[HSE] CsRbTlAlS₄ [C2/c, #15]: calculated min. direct gap = 2.55 eV, calculated band gap including spin-orbit coupling = 2.56 eV
[HSE] Na₂ThN₂ [P3̄m1, #164]: calculated min. direct gap = 3.17 eV, calculated band gap including spin-orbit coupling = 2.71 eV
[HSE] Cs₂Ba₃Mo₃Re₂O₂₀ [Cc, #9]: calculated min. direct gap = 4.74 eV
[HSE] LuTiO₃ [Pnma, #62]: calculated min. direct gap = 2.27 eV, calculated band gap including spin-orbit coupling = 2.15 eV